Computed values

According to r2SCAN+rVV10, the etch step (*O)3Si(OH) + HCOOH(g) → (*O)2Si(OCHO)(OH) + *OH (HCOOH breaking the Si-O back bond) on amorphous SiO2 surface bearing 4.1 OH per square nanometer (at the silicon atom originally bound to oxygen at 1.59, 1.62, 1.64 and 1.65 Å, with the 1.62 Å bond being cleaved, 1.45 nm² slab model) (remark: one patch of a glass that a learned potential made; one site of one small amorphous model; the surface is metastable, as it has a lower form; charges from the smooth valence density) has a sum of the Bader charges of the atoms from the gas phase (products adsorbed) of -0.13 e.